Na2NiInF7 (Imma): theory against experiment

Net moment
- measured: 0.00245 μB (saturation moment per atom, spontaneous moment, extrapolated to 0 K, magnetisation)
- calculated, PBE+U: 0 μB/atom
- calculated, r2SCAN: 0 μB/atom